* Cd2OS (Cm, #8): r2SCAN valence-band separation Ev1 − Ev2 0.14 eV
* Na3VO3S (R3c): r2SCAN average electron effective mass 7.50 m_e